Calculated properties

## gas-phase dissociation Sn(OH)(Me-amd) → Sn(Me-amd) + OH, Me-amd: N,N'-dimethylacetamidinato
r2SCAN-D4//ωB97X-D3(BJ) results
remark: not checked against measurements
bond strength (BDE, 0 K): 3.83 eV

## gas-phase dissociation TeH(OEt) → TeH + OEt
ωB97M-V//ωB97X-D3(BJ) results
remark: not checked against measurements; a structure keeps a stray imaginary mode
bond strength (BDE, 0 K): 1.92 eV